Simulation summary

Si(100)-(2×1) slab with one OH at the same end of every dimer in a row and one H at the opposite end, surface Si atom (bonded to O and 2 Si, and to C of the adsorbate; 1.4 Å below the adsorbate-free surface's top heavy atom) beside reacted C2H4 (inserted into a surface Si-Si bond), coverage = 0.85/nm2
functional: r2SCAN on r2SCAN+rVV10 geometries
remark: other products may be lower
ground-state QTAIM charge of Si: 1.54 e
final-state Bader charge of Si, including the core-hole charge: 0.43 e